Simulation summary

Within hybrid DFT (HSE06), Al2 Ba1 Sr1 in No. 38 is found to have a K<sub>0</sub> of 25 GPa.

Within PET-OMat-S+D3(BJ) (machine-learned potential), Mo2 S7 Se1 W2 in No. 1 is found to have a K<sub>0</sub> of 57 GPa.

Cd2 S3 Se1 Zn2 in No. 25 was studied in PET-MAD-S 1.6 (machine-learned potential), where its K<sub>0</sub> equals 64 GPa.

Within DFT (PBEsol), Ga1 In3 S4 Te2 in No. 8 is found to have a K<sub>0</sub> of 19 GPa.